Simulation summary

formula & symmetry & method & surface energy σ [J/m²] \\
\hline
(101) RuCaSi3 surface & No. 107 & r²SCAN & 1.24 \\
(0001) CuPtBa surface & No. 194 & r²SCAN & 0.92 \\